DFT results

Within PBE+D3(BJ), CuAlI4 (copper aluminum iodide) (space group P2/m, No. 10) (P = 1.5 GPa) is found to have an electron band mass of 0.50 m_e.
Within PBEsol, Nb2CN (space group P3m1, No. 156) (biaxially strained by +1.5% in the (0001) plane) (remark: doubtful) is found to have an avg. Fermi velocity v_F of 3.750 10⁵ m/s and a strain energy of -0.043 meV per atom.
ZnHg2SeTe2 (space group I-4m2, No. 119) was studied in PBE, where its mean atomic volume equals 32.3 Å^3/atom.
Ga7N6As (space group R3m) was studied in PET-OMAD-S (machine-learned potential), where its heat of formation equals -0.43 eV atom⁻¹.